First-principles data

| Compound | System | Theory | Remark | Isotropic ⁷⁵As hyperfine coupling a [MHz] | Axial ⁷⁵As hyperfine coupling b (A∥ = a + 2b) [MHz] |
|---|---|---|---|---|---|
| cubic gallium(III) arsenide | O–vacancy complex (O_As–V_Ga), charge -1, spin 1/2, about Cs symmetry, nucleus: As with 4 Ga at 2.45 to 2.50 Å, 4.17 Å from the atom with the most spin, mean of 2 alike | PBEsol on HSE06 geometries | the isotropic part lacks core polarization; in a test radical the isotropic part was over 25% off the all-electron value | 15.9 | 14.2 |